Calculated properties

## TeSe5 (C2)
PBE results
me*: 0.18 mₑ

## YScInGaN₄ (P2/m)
WC results
me*: 0.44 mₑ